Computed values

* reaction Rh(cod)(Cp)* → Rh(Cp)* + cod* on Rh(211) precovered with 1.1 (Cp) per nm², 1.78 nm² cell, cod: 1,5-cyclooctadiene: harmonic transition-state theory on r2SCAN+rVV10//rev-vdW-DF2 (remark: the same calculation in rev-vdW-DF2 missed its lab check on clean surfaces' barriers; DFT didn't follow the whole path; the slab's lower magnetic state isn't used; may be too fast, as any rise to the separated fragments isn't counted) log10 of the reactive sticking coefficient at 300 °C, neglecting site blocking by the layer 0.0